Simulation summary

Within r2SCAN shifted to the HSE06 gap, SrPtF6 in P-31c is found to have an ordinary refractive index at 589 nm of 1.58 and a refractive index n in the crystallographic c direction at λ = 589 nm of 1.60. Tl2Au2ThTe4 in C2/m was studied in r2SCAN+rVV10 shifted to the HSE06 gap, where its refractive index n_b at 589 nm equals 4.39, its refractive index at 589 nm at 34° to the c axis equals 4.41 and its refractive index for 589 nm light polarised at an angle of 53° to the a-axis equals 4.75. Within r2SCAN shifted to the HSE06 gap, IrPS in P21/c, monoclinic is found to have a refractive index n_b at 589 nm of 3.78, a refractive index at 589 nm at 44° to the c axis of 3.78 and a refractive index for 589 nm light polarised at an angle of 32° to the a-axis of 3.92. Within r2SCAN+rVV10 shifted to the HSE06 gap, C10H8Cl2O3 in Cc, monoclinic is found to have a refractive index n_b at 589 nm of 1.58, a refractive index at 589 nm at 49° to the c axis of 1.84 and a refractive index for 589 nm light polarised at an angle of 31° to the a-axis of 2.14. Within r2SCAN+rVV10 shifted to the HSE06 gap, C11H9F2N3O in P-1 is found to have a refractive index n at 39° from [010] (λ = 589 nm) of 1.54, a refractive index for 589 nm light polarised at an angle of 9° to the a-axis of 1.80 and a refractive index at 589 nm at 15° to the c axis of 1.90. Rb2Nd2HfS6 in C2/m was studied in r2SCAN+rVV10 shifted to the HSE06 gap, where its refractive index n for 589 nm light polarised normal to (001) equals 2.19, its refractive index n_a at 589 nm equals 2.40 and its refractive index n_b at 589 nm equals 2.41. Within r2SCAN shifted to the HSE06 gap+SOC, ordered Mg0.5Cd0.5Te in R3m, rhombohedral is found to have an ordinary refractive index at 589 nm of 2.78 and a refractive index n in the crystallographic c direction at λ = 589 nm of 2.73. Within r2SCAN shifted to the HSE06 gap, NaAg3F6 in Amm2, orthorhombic is found to have a refractive index n_a at 589 nm of 1.50, a refractive index n_b at 589 nm of 1.22 and a refractive index n in the crystallographic c direction at λ = 589 nm of 1.27.